Computed values

| Compound | Theory | Remark | Result |
|---|---|---|---|
| a-Al₂O₃ covered by ZrSi₃ | r2SCAN | a learned potential made the glass | work function of the metal surface exposed by separating the interface 4.300 eV; work per unit area to separate the interface without relaxation 1.174 J/m^2 |
| a-ZrO₂ covered by Pt₃Lu | r2SCAN | a learned potential made the glass | work function of the metal surface exposed by separating the interface 3.978 eV; work per unit area to separate the interface without relaxation 2.335 J/m^2 |
| a-ZrO₂ covered by crystalline Mo₃Ta, interfacial oxygen 7 nm⁻² | r2SCAN | a learned potential made the glass | work function of the metal surface exposed by separating the interface 4.643 eV; work per unit area to separate the interface without relaxation 3.167 J/m^2 |
| a-ZrO₂ covered by largely disordered Pb₃Be, interfacial oxygen 7 nm⁻² | r2SCAN | a learned potential made the glass | work function of the metal surface exposed by separating the interface 4.601 eV |
| crystalline Pb on amorphous Al2O3 | r2SCAN | a learned potential made the glass | work function of the metal surface exposed by separating the interface 3.797 eV; work per unit area to separate the interface without relaxation 0.400 J/m^2 |
| largely disordered Ni3Y on amorphous Al2O3 with 7 O/nm² between them | r2SCAN | a learned potential made the glass | work function of the metal surface exposed by separating the interface 3.238 eV |
| Hf3Y on amorphous HfSiO4 | r2SCAN | a learned potential made the glass | work function of the metal surface exposed by separating the interface 2.863 eV; work per unit area to separate the interface without relaxation 3.382 J/m^2 |
| a-Al₂O₃ covered by Ca₃Ti | r2SCAN | a learned potential made the glass | work function of the metal surface exposed by separating the interface 2.784 eV |